Calculated properties

| Crystal | Space group | System | Functional | Remark | Result |
|---|---|---|---|---|---|
| gas-phase dissociative ionization e⁻ + TiCp2Cl → TiCpCl + Cp⁺ + 2 e⁻ | - | - | PBE0-D3(BJ)//ωB97X-D3(BJ) | not checked against measurements | 0 K thermochemical limit for the reaction 11.82 eV |
| (101) face of alpha-cristobalite SiO2 carrying 4.9 hydroxyls per square nanometre as single silanols | - | C atom (in C2H5F4W; bonded to 2 H, C and W) of the adsorbed product of the step O-WF5* + BEt3 → O-WEtF4* + BEt2F (earlier: WF6 binds at O-H and loses F as HF), coverage 0.61 per nm² | r2SCAN ΔSCF on r2SCAN+rVV10 geometries | not checked against measurements; the product may have lower forms | core-level C 1s binding-energy shift (relative to C bonded to 3 H and C in gaseous BEt3) -0.32 eV; initial-state part of the C 1s shift (relative to C bonded to 3 H and C in gaseous BEt3) 1.12 eV; final-state (screening) part of the C 1s shift (relative to C bonded to 3 H and C in gaseous BEt3) -1.44 eV |
| the reaction NH* → H* + N* on Rh(211) | - | - | harmonic transition-state theory on optB88-vdW//rev-vdW-DF2 | the same calculation in rev-vdW-DF2 missed its lab check on barriers | decadic logarithm of the forward rate coefficient in s⁻¹ at 200 °C 2.9; decadic logarithm of the forward rate coefficient in s⁻¹ at 300 °C 4.7; decadic logarithm of the forward rate coefficient in s⁻¹ at 400 °C 6.0; log10 kb (s⁻¹ per site, unit coverages) at 300 °C 2.7 |
| tetragonal La3Ta2N6 | #139 | r2SCAN structure | LAK + Boltzmann transport with a constant mean free path | not checked against measurements | transverse orbital magnetoresistance Δρ/ρ at Bλ = 100 T nm (averaged over three axes) 1.1 %; transverse orbital magnetoresistance Δρ/ρ at Bλ = 1000 T nm (averaged over three axes) 50 %; longitudinal orbital MR ratio [ρ(B) − ρ(0)]/ρ(0) at Bℓ = 100 T nm, three-axis mean 0.30 %; longitudinal orbital MR ratio [ρ(B) − ρ(0)]/ρ(0) at Bℓ = 1000 T nm, three-axis mean 4.6 % |
| surface V_Rh on RhAl(211) (CsCl prototype, Al/Rh termination) | - | ideal cut | RPBE | not checked against measurements; this ideal face wouldn't be stable in equilibrium | effective formation energy, measured from the perfectly stoichiometric bulk crystal at 300 °C 0.08 eV |
| Te–W pair (neutral atoms, isolated) | - | lowest electronic state found, relative to the separate atoms | scalar-relativistic r2SCAN | not checked against measurements; lacks spin-orbit coupling, which matters here | interatomic potential at 1.1 Å 195.0 eV; interatomic potential at 1.2 Å 128.1 eV; interatomic potential at 1.3 Å 85.07 eV; interatomic potential at 1.4 Å 56.76 eV; interatomic potential at 1.5 Å 37.31 eV; interatomic potential at 1.6 Å 23.30 eV |
| reaction Ta(N(CH3)2)5(g) + 3/2 [AlI3]2(g) + 2 H2(g) → Al3Ta(s) + 5 CH3NCH2(g) + 9 HI(g) | - | - | RPBE//rev-vdW-DF2 | this method missed its lab check, putting depositions too far uphill | ΔE_rxn (electronic) 12.90 eV; Gibbs free energy of reaction at 200 °C and 1 bar partial pressure of each gas 4.85 eV; Gibbs free energy of reaction at 300 °C and 1 bar partial pressure of each gas 3.42 eV; Gibbs free energy of reaction at 400 °C and 1 bar partial pressure of each gas 2.00 eV |
| formation of trigonal bipyramidal [Hf(NH3)(OH)4] (singlet) from distorted octahedral [Hf(NH3)(OH)4(H2O)] (singlet) in water | - | balanced by liquid water | LC-ωPBE-D3(BJ)/SMD//B3LYP-D4 with no outer waters | not checked against measurements | ΔG⦵ at 25 °C 8.0 kJ/mol |